DFT results

When migration of the F interstitial in fcc Au (path: the lowest for long-range travel) is calculated with DFT (PBEsol), the migration energy barrier is 0.37 eV. We ran DFT (r2SCAN) on atomic Si(ads) on the Si-terminated (210) plane of CsCl-type RuSi (unreconstructed, termination with the lowest surface energy) (remark: this method missed its lab check on pure metals' adatoms; this ideal face wouldn't be stable in equilibrium) and found that its migration barrier along [001] is 0.71 eV and its migration barrier across [001] is 1.30 eV.